When the silicon interstitial in zinc-blende ZnS in F-43m is calculated with DD-RSH-CAM (remark: a lower state may be missing; this method missed its lab check), the transition level above valence band (0/-1) is 3.36 eV and the transition level below conduction band (0/-1) is 0.74 eV.

When (100) cleavage of cobalt monosilicide in P2_13 (B20 structure, split where atomic planes are 1.28 Å apart, Co and Si exposed on either face) is calculated with r2SCAN (remark: r2SCAN probably overstates the clean faces' magnetism), the rigid separation energy (at a rigid opening of 0.15 Å) is 0.169 J/m², the rigid separation energy (at a rigid opening of 0.3 Å) is 0.571 J/m², the rigid separation energy (at a rigid opening of 0.45 Å) is 1.073 J/m², the rigid separation energy (at a rigid opening of 0.49 Å) is 1.213 J/m², the rigid separation energy (at a rigid opening of 0.6 Å) is 1.594 J/m² and the rigid separation energy (at a rigid opening of 0.8 Å) is 2.239 J/m².

When the reaction ScCp3* → ScCp2* + (Cp)* on Al/Sc-terminated Al3Sc(111) precovered with 3.4 C2H5 per nm² (slab area 2.03 × 10⁻¹⁴ cm² per cell) is calculated with harmonic transition-state theory on RPBE//rev-vdW-DF2 (remark: the layer rearranges into a higher form than its reference, and a lower one may exist; only an estimate, as no saddle converged; may be too fast, as any rise to the separated fragments isn't counted; the reactant is unbound in this method, so this means little), the log10 of the forward rate constant in s⁻¹ (200 °C) is 8.1, the log10 of the forward rate constant in s⁻¹ (300 °C) is 8.7 and the log10 of the forward rate constant in s⁻¹ (400 °C) is 9.2.

We ran HISS on the copper interstitial paired with substitutional germanium in silicon (net spin moment: 0 μB for charge +1, 1 μB for charge 0) (remark: depends on the cell's size; such values missed their lab check) and found that its emission width at 0 K (electron capture at charge +1) is 0.04 eV and its emission width at 0 K (hole capture at charge 0) is 0.04 eV.

When the reaction La-O + HBr → La-Br + H-O of one molecule with one La-O bond in amorphous La2O3 (mean over 3 typical bonds) is calculated with r²SCAN on r²SCAN+rVV10 geometries (remark: the same calculation in r2SCAN+rVV10 missed its lab check on reaction energies; a learned potential made the glass; the search is unsure in glasses with a metal; at some sites the attacked bond doesn't fully break; at some sites it includes a lasting rearrangement of the glass), the reaction energy (from the free gas and the empty glass, negative if favourable) is -0.77 eV.

We ran RPBE on r²SCAN geometries on Ga substituting for Ti in amorphous Ti38B25N37 (unweighted average over sites) (remark: not checked against measurements; a learned potential made the glass; some hops end in hardly any well; sites were chosen for an easy hop of the host's atom) and found that its barrier to hop into a neighbouring Ti vacancy is 0.51 eV and its activation energy of the vacancy hop relative to Ti's own (barrier difference less binding) is -0.74 eV.

When the band of the Mo-N stretch of N bonded to two C and two Mo (mixed with the skeletal bend at N bonded to two C and two Mo; one mode per cell) at the reacting site after the step NMe2* → MeN=CH2* + H* (earlier: NMe2 is adsorbed alone) on pristine Mo(110) (computational cell 1.1 nm² in area) is calculated with rev-vdW-DF2 (remark: not checked against measurements; the product may have lower forms), the infrared intensity (per cell, field normal to the surface) is 0.1 km/mol.

When Si on Sb's site in AlSb in F-43m (charge -1) is calculated with r²SCAN + T-matrix (remark: not checked against measurements; the defect's scattering is probably a little low; a charged defect's resonance can depend on the cell's size), the lowest resonant phonon-scattering frequency (sharp or broad, from the scattering phase shifts) is 3.1 THz.

We ran rev-vdW-DF2 on the band of the Ge-H stretch of GeH bonded to three Ge (4 modes per cell) at the reacting site before the step S-H* + HfCl4 → S-HfCl3* + HCl on Ge(100)-2×1 saturated with one SH and one H per dimer (SH groups aligned on one side of the row) (computational cell 1.3 nm² in area) and found that its harmonic wavenumber (intensity-weighted mean) is 1977 cm-1.

When Se-doped 4H-SiC (P6₃mc, 1.56% of C sites substituted, 7.6×10²⁰ cm⁻³) (neutral charge state, periodic dopant images, hexagonal site coordinated by 4 Si, cell held at the pristine r2SCAN lattice, point symmetry m (Cs), SOC neglected) is calculated with LAK on r²SCAN geometries (remark: not checked against measurements; another form is close in energy, and other methods may prefer it), the shift on doping of the lowest level into which the conduction band edge splits is -1.109 eV, the spectral weight of the lowest level into which the conduction band edge splits is 12 %, the shift on doping of the second-lowest level into which the conduction band edge splits is -0.111 eV, the spectral weight of the second-lowest level into which the conduction band edge splits is 17 %, the shift on doping of the third-lowest level into which the conduction band edge splits is -0.026 eV and the spectral weight of the third-lowest level into which the conduction band edge splits is 58 %.

When the band of the W-F stretch of F bonded to Mo and W (mixed with the antisymmetric Mo-F stretch of F bonded to Mo and W; 3 modes per cell) at the reacting site after the step MoF6 → MoF5* + F* on pristine W(110) (computational cell 1.1 nm² in area) is calculated with rev-vdW-DF2 (remark: the product may have lower forms), the mean length of the stretching bonds is 2.140 Å.

When the vapor-phase ligand metathesis of SiH2(OCH3)2 with BH3 giving SiH3OCH3 and BH2OCH3 is calculated with ωB97X-D3(BJ), the activation entropy at 298 K and 1 bar (from separated reactants, singlet path) is -163.8 J/(mol K) and the zero-point contribution to the activation enthalpy (from separated reactants, singlet path) is 16.5 kJ/mol.